Computed values

La3YSb4 (Cmmm, No. 65), scandium substituting for yttrium, substituted fraction x = 1/4 by rev-vdW-DF2 → density of electronic states g(E) within roughly 0.4 eV on either side of the Fermi level 0.188 states/eV per atom
WMoPt4, (110)-oriented film, around 8 angstroms thick, outermost molybdenum swapped out for titanium by HSE06 → computed energy gap 0.0 eV